Calculated properties

Cd substituting for Ga in Ca5PdGa2 (Fmmm) (1 in 8) was studied in OFR2, where its average DOS within approximately ±0.4 eV of the Fermi level equals 0.743 states/eV per atom.

Within HISS, a (100)-cut slab of BaGa3Al (ca. 11 Å thick, outermost aluminum exchanged for tin) (remark: doubtful) is found to have an average DOS within approximately ±0.2 eV of the Fermi level of 0.296 states/eV per atom.